Task: estimate the r2SCAN meta-GGA result for Sr2ZrRuO6 (P4/mbm) (+2% uniaxial strain along [110], other dimensions held).
Answer: density of states within about 0.4 eV of the Fermi level 0.375 states/eV per atom

Q: What does DFT (PBE) give for trigonal Cu6SeTe5 (P3m1) (under 1.5 GPa)?
A: The density of states within about 0.4 eV of the Fermi level is 0.363 states/eV per atom.

Q: What does rev-vdW-DF2 give for trigonal W3ReS4Se4 (P3m1)?
A: The density of states within about 0.4 eV of the Fermi level is 0.244 states/eV per atom.

Q: What does r2SCAN meta-GGA give for Zr5Mn5Si6 (P31m)?
A: The density of states within about 0.4 eV of the Fermi level is 0.590 states/eV per atom, the spin polarisation near the Fermi level is 2.08 % and the largest spin moment on one atom is 3.494 μB.

Task: estimate the DFT-LDA result for trigonal PbSi5C5Sn (P3m1).
Answer: density of states within about 0.4 eV of the Fermi level 0.127 states/eV per atom

Task: estimate the r2SCAN meta-GGA result for LiPdGaF6 (P-31c) (-1% biaxial strain in the (0001) plane).
Answer: density of states within about 0.4 eV of the Fermi level 0.566 states/eV per atom, energy relative to the unstrained cell 1.034 meV/atom and mean in-plane stress, positive in tension -1.164 GPa

Q: What does DFT-LDA give for AuCuSn2 (R3)?
A: The density of states within about 0.4 eV of the Fermi level is 0.374 states/eV per atom.

Q: What does DFT (PBE) give for monoclinic ZrWGe4 (P2) (biaxially strained by +0.5% in the (001) plane)?
A: The density of states within about 0.4 eV of the Fermi level is 0.358 states/eV per atom, the energy relative to the unstrained cell is 0.781 meV/atom and the mean in-plane stress, positive in tension is 1.608 GPa.

Q: What does LDA (VWN) give for triclinic PtSSe (P-1)?
A: The density of states within about 0.4 eV of the Fermi level is 0.203 states/eV per atom.

Task: estimate the SCAN result for orthorhombic Co5Pd (Amm2) (biaxially strained by +3% in the (001) plane).
Answer: density of states within about 0.4 eV of the Fermi level 0.856 states/eV per atom, spin polarisation near the Fermi level -69.65 % and largest spin moment on one atom 1.972 μB

Q: What does PW91 give for Ga4NPAs2 (Amm2) (Imm2 order with 50% unlike pairs) (remark: doubtful)?
A: The density of states within about 0.4 eV of the Fermi level is 0.102 states/eV per atom.

Q: What does DFT-LDA give for hexagonal NbW2MoS8 (P-6m2)?
A: The density of states within about 0.4 eV of the Fermi level is 0.190 states/eV per atom.

Q: What does r2SCAN+SOC give for Pb2SnNb3O9 (P-3m1)?
A: The density of states within about 0.4 eV of the Fermi level is 0.402 states/eV per atom.

Q: What does SCAN give for orthorhombic IrCu3Al8 (C222)?
A: The density of states within about 0.4 eV of the Fermi level is 0.356 states/eV per atom.

Q: What does DFT (PBEsol) give for trigonal MgCd3Cu2O6 (P3m1) (biaxially strained by +1.6% in the (0001) plane)?
A: The density of states within about 0.4 eV of the Fermi level is 0.296 states/eV per atom, the energy relative to the unstrained cell is 2.347 meV/atom and the mean in-plane stress, positive in tension is 1.938 GPa.

Q: What does DFT (PBE) give for IrCu4Al7 (Pmmm)?
A: The density of states within about 0.4 eV of the Fermi level is 0.325 states/eV per atom.

Q: What does WC give for orthorhombic PdRuOs4 (Cmme)?
A: The density of states within about 0.4 eV of the Fermi level is 1.554 states/eV per atom, the largest spin moment on one atom is 0.005 μB and the spin polarisation near the Fermi level is 2.88 %.

Task: estimate the r2SCAN+rVV10 result for orthorhombic WRe3O12 (Pmm2) (remark: doubtful).
Answer: density of states within about 0.4 eV of the Fermi level 0.272 states/eV per atom

Q: What does r2SCAN meta-GGA give for trigonal TaSi5C6 (P3m1) (biaxially strained by -2.4% in the (11-20) plane)?
A: The density of states within about 0.4 eV of the Fermi level is 0.150 states/eV per atom and the mean in-plane stress, positive in tension is -13.55 GPa.

Task: estimate the DFT (PBE) result for MoB2 (P63/mmc).
Answer: density of states within about 0.4 eV of the Fermi level 0.276 states/eV per atom

Task: estimate the DFT-LDA result for trigonal GeGa3SbS7 (P3m1).
Answer: density of states within about 0.4 eV of the Fermi level 0.128 states/eV per atom

Q: What does DFT-LDA give for KCo2In9 (P6/mmm)?
A: The density of states within about 0.4 eV of the Fermi level is 0.326 states/eV per atom.

Q: What does PW91 give for rhombohedral Hf6ZrC7 (R-3m)?
A: The density of states within about 0.4 eV of the Fermi level is 0.151 states/eV per atom.

Task: estimate the rev-vdW-DF2 result for Ga3B3N4P2 (P3m1) (at 6 GPa).
Answer: density of states within about 0.4 eV of the Fermi level 0.274 states/eV per atom

Q: What does LAK give for Ru4PdNi3Si4 (Pm)?
A: The density of states within about 0.4 eV of the Fermi level is 0.646 states/eV per atom.

Q: What does rev-vdW-DF2 give for CrVAs2Cl2 (P-6m2)?
A: The density of states within about 0.4 eV of the Fermi level is 0.550 states/eV per atom, the spin polarisation near the Fermi level is 27.07 % and the largest spin moment on one atom is 0.706 μB.

Task: estimate the r2SCAN meta-GGA result for monoclinic ZrTi5N6 (C2/m) (biaxially strained by -1% in the (001) plane).
Answer: density of states within about 0.4 eV of the Fermi level 0.407 states/eV per atom, energy relative to the unstrained cell 3.555 meV/atom and mean in-plane stress, positive in tension -5.604 GPa

Q: What does DFT (PBEsol) give for cubic MgCuAl4O8 (F-43m) (uniaxially strained by +1% along [001]) (remark: doubtful)?
A: The density of states within about 0.4 eV of the Fermi level is 0.238 states/eV per atom and the spin polarisation near the Fermi level is -76.93 %.

Task: estimate the DFT (PBE) result for W2CrO9 (Cmmm).
Answer: density of states within about 0.4 eV of the Fermi level 0.234 states/eV per atom, shear modulus (Hill average) 107.1 GPa, Young's modulus (Hill average) 265.0 GPa, Poisson's ratio (Hill average) 0.237, longitudinal speed of sound in a polycrystal 7.612 km/s and transverse speed of sound in a polycrystal 4.468 km/s

Task: estimate the BLYP result for Ta2NbC3 (Ima2).
Answer: density of states within about 0.4 eV of the Fermi level 0.558 states/eV per atom

Task: estimate the DFT (PBEsol) result for rhombohedral Co3GeSnS2 (R-3m) (collinear AFM, moments changing sign from one (0001) plane to the next).
Answer: density of states within about 0.4 eV of the Fermi level 0.577 states/eV per atom, largest spin moment on one atom 0.000 μB and energy relative to the ferromagnetic start 1.32 meV per Co atom

Task: estimate the r2SCAN meta-GGA result for orthorhombic W3Mo2Si10 (Fmmm) (under +1.2% shear between [100] and [001]).
Answer: density of states within about 0.4 eV of the Fermi level 0.097 states/eV per atom, energy relative to the unstrained cell 0.941 meV/atom and shear stress 1.894 GPa